First-principles data

HSE06 predicts that Sc6TeO12 (R-3) has a formation energy per atom of -3.22 eV/atom.
r²SCAN predicts that Pd8Si2P (C2/m) has a formation energy per atom of -0.58 eV/atom.
PET-OMat-S (machine-learned potential) predicts that CoPt3 (Pmmm) has a formation energy per atom of -0.05 eV/atom.
rVV10 gives HfTe2Se (Pm) a formation energy per atom of -0.67 eV/atom.
MS1 predicts that SrAgSbSe3 (P21/m) has a formation energy per atom of -0.80 eV/atom.
vdW-DF2 gives W4TeS7 (Pm) (remark: doubtful: it includes the strain energy of another functional's geometry) a formation energy per atom of -0.58 eV/atom.
PET-OMAD-S (machine-learned potential) gives Nb2Rh2InSb (I-42d) a formation energy per atom of -0.42 eV/atom.
HSE06 gives V2Pd5 (C2/c) (remark: doubtful: it includes the strain energy of another functional's geometry) a formation energy per atom of -0.41 eV/atom.
HSE06 predicts that AgCuAl3 (P-3m1) (remark: doubtful: it includes the strain energy of another functional's geometry) has a formation energy per atom of -0.03 eV/atom.
PET-OMAD-S (machine-learned potential) gives PdCuIn4 (I422) a formation energy per atom of -0.22 eV/atom.
r2SCAN+D3(BJ) gives V2Cl3Br3 (P-62m) a formation energy per atom of -1.46 eV/atom.
optB88-vdW gives Ta2Nb2W5 (Immm) (remark: doubtful: it includes the strain energy of another functional's geometry) a formation energy per atom of -0.07 eV/atom.
r²SCAN predicts that CoCuAl2 (Fm-3m) has a formation energy per atom of -0.33 eV/atom.
BEEF-vdW predicts that NbRuCu (I4mm) (remark: doubtful: it includes the strain energy of another functional's geometry) has a formation energy per atom of -0.08 eV/atom.
PBEsol predicts that Cs2InCrI3Cl3 (Fmm2) has a formation energy per atom of -1.26 eV/atom.
r²SCAN predicts that MgScCu2Ga2 (P-3m1) has a formation energy per atom of -0.39 eV/atom.